Calculated properties

r2SCAN predicts that Ti-for-W substitution at the CSL interface of tetragonal WSi$_{2}$(110) and TiN(111) (N-terminated) (Γ = 1/0.71 atoms/nm², 4:9 interface supercell, twisted by 0.2°, TiN lattice strained 1.2% and 0.4%) (remark: not checked against measurements; an idealized interface, with no sites tried inside the TiN; the fracture surfaces are metastable) has a solute energy on the TiN fracture surface minus that on a substitutional site in bulk WSi$_{2}$ of -3.89 eV.